The point defect As_Se (site 1 of 3) in ordered MgTe0.25Se0.75 (space group R3m) (-3% biaxial strain in the (0001) plane (indexed on the ordered cell), 1 in 12) was studied in PBE+D3(BJ) (remark: doubtful: it includes the strain energy of another functional's geometry), where its ΔE_sub equals 2.73 eV.
The point defect In_Hg in KHgSb (potassium mercury antimonide) (space group P-6m2) (1-in-8 replacement) was studied in PET-OMat-S (machine-learned potential), where its ΔE_sub equals 0.29 eV.
Within DFT (r2SCAN), the point defect Sc_V in Hf2VTiSi4 (hafnium vanadium titanium silicide) (space group Pm) (1-in-4 replacement) (remark: doubtful: it includes the strain energy of another functional's geometry) is found to have a ΔE_sub of -1.09 eV.
The point defect Bi_Si (next to 3 Ge, 2 Si and 5 W) in W3GeSi5 (space group Fmm2) (1-in-15 replacement) was studied in PW91 (remark: doubtful: it includes the strain energy of another functional's geometry), where its ΔE_sub equals 4.18 eV.
Within DFT (LDA), P substituting for Te in SnSiTe (space group P4/nmm) (1 in 8) (remark: doubtful: it includes the strain energy of another functional's geometry) is found to have a ΔE_sub of 0.78 eV.
The point defect Sb_S in CuLaOS (space group P4/nmm) (1-in-8 replacement) was studied in DFT-PBE, where its ΔE_sub equals 2.16 eV.
The point defect In_Ga (site 3 of 5) in Ga5AlAs6 (gallium aluminum arsenide) (space group P3m1) (1-in-20 replacement) was studied in DFT-PBEsol, where its ΔE_sub equals 0.36 eV.
Within DFT (LDA), the point defect In_Zn in V-Zn compound VZn3 (space group Pm-3m) (1-in-24 replacement) is found to have a ΔE_sub of 0.40 eV.
Within DFT-PBE, the point defect In_Si (site 1 of 2) in ordered Sn0.25Si0.75O2 (space group C2/m) (1-in-9 replacement) is found to have a ΔE_sub of 5.54 eV.
The point defect Ge_Ga in LiPdGaCl6 (lithium palladium gallium chloride) (space group P-31c) (1-in-4 replacement) was studied in DFT-PBEsol, where its ΔE_sub equals 0.84 eV.
The point defect Se_Br in CrLiPBr (space group P3m1) (1-in-9 replacement) was studied in PET-OMat-S (machine-learned potential), where its ΔE_sub equals 0.35 eV.
Within PET-OMat-S (machine-learned potential), Cd substituting for Zn in ZnSiO3 (space group R32) (1 in 8) is found to have a ΔE_sub of 1.51 eV.